DFT results

r²SCAN run on triclinic PdTi6N in P-1 finished: average volume of titanium atoms by Bader partitioning = 13.8 Å³, average volume of palladium atoms by Bader partitioning = 27.1 Å³, average volume of nitrogen atoms by Bader partitioning = 11.1 Å³
r²SCAN run on trigonal AgBa3Sb2O9 in P-3m1 finished: average volume of silver atoms by Bader partitioning = 13.4 Å³, average volume of barium atoms by Bader partitioning = 22.2 Å³, average volume of antimony atoms by Bader partitioning = 9.1 Å³, average volume of oxygen atoms by Bader partitioning = 13.1 Å³
r²SCAN run on tetragonal La2Ca4As3O2 in I4/mmm finished: average volume of calcium atoms by Bader partitioning = 13.3 Å³, average volume of lanthanum atoms by Bader partitioning = 24.5 Å³, average volume of arsenic atoms by Bader partitioning = 40.1 Å³, average volume of oxygen atoms by Bader partitioning = 15.9 Å³
r²SCAN run on tetragonal In5NiLa in P4/mmm finished: average volume of lanthanum atoms by Bader partitioning = 22.9 Å³, average volume of nickel atoms by Bader partitioning = 16.6 Å³, average volume of indium atoms by Bader partitioning = 25.3 Å³
r²SCAN run on hexagonal Hf3O in P6322 finished: average volume of hafnium atoms by Bader partitioning = 19.6 Å³, average volume of oxygen atoms by Bader partitioning = 9.8 Å³
r²SCAN run on quaternary Heusler AlCoFeV in F-43m finished: average volume of vanadium atoms by Bader partitioning = 9.7 Å³, average volume of iron atoms by Bader partitioning = 15.8 Å³, average volume of cobalt atoms by Bader partitioning = 15.8 Å³, average volume of aluminum atoms by Bader partitioning = 5.8 Å³
r²SCAN run on cubic GaRhRuGe in F-43m finished: average volume of ruthenium atoms by Bader partitioning = 15.8 Å³, average volume of rhodium atoms by Bader partitioning = 15.7 Å³, average volume of gallium atoms by Bader partitioning = 10.7 Å³, average volume of germanium atoms by Bader partitioning = 12.3 Å³
r2SCAN+rVV10 run on monoclinic BeLiCsCl4 in P21/m finished: average volume of cesium atoms by Bader partitioning = 36.1 Å³, average volume of lithium atoms by Bader partitioning = 3.8 Å³, average volume of beryllium atoms by Bader partitioning = 1.8 Å³, average volume of chlorine atoms by Bader partitioning = 31.9 Å³
r²SCAN run on PdAg6Au2 in C2/m finished: average volume of palladium atoms by Bader partitioning = 17.6 Å³, average volume of silver atoms by Bader partitioning = 16.4 Å³, average volume of gold atoms by Bader partitioning = 19.1 Å³
r²SCAN run on monoclinic Sc3PTe2 in C2/m finished: average volume of scandium atoms by Bader partitioning = 11.9 Å³, average volume of phosphorus atoms by Bader partitioning = 29.6 Å³, average volume of tellurium atoms by Bader partitioning = 36.8 Å³
r²SCAN run on Ti3Si in Cmcm finished: average volume of titanium atoms by Bader partitioning = 13.0 Å³, average volume of silicon atoms by Bader partitioning = 23.2 Å³
r²SCAN run on hexagonal Zn3Pd2Sc3 in P-62m finished: average volume of scandium atoms by Bader partitioning = 11.4 Å³, average volume of palladium atoms by Bader partitioning = 23.9 Å³, average volume of zinc atoms by Bader partitioning = 20.7 Å³
r2SCAN+U+rVV10 run on rhombohedral MnRb3Cs3Cl8 in R-3m finished: average volume of cesium atoms by Bader partitioning = 38.3 Å³, average volume of rubidium atoms by Bader partitioning = 28.3 Å³, average volume of manganese atoms by Bader partitioning = 11.9 Å³, average volume of chlorine atoms by Bader partitioning = 35.8 Å³
r²SCAN run on rhombohedral Fe8HfY3 in R3m finished: average volume of yttrium atoms by Bader partitioning = 14.8 Å³, average volume of hafnium atoms by Bader partitioning = 16.3 Å³, average volume of iron atoms by Bader partitioning = 16.4 Å³
r2SCAN+U run on monoclinic MoTlF6 in C2/m finished: average volume of thallium atoms by Bader partitioning = 28.7 Å³, average volume of molybdenum atoms by Bader partitioning = 8.9 Å³, average volume of fluorine atoms by Bader partitioning = 15.9 Å³
r2SCAN+rVV10 run on triclinic C28H18N6 in P-1 finished: average volume of carbon atoms by Bader partitioning = 9.5 Å³, average volume of hydrogen atoms by Bader partitioning = 5.8 Å³, average volume of nitrogen atoms by Bader partitioning = 19.6 Å³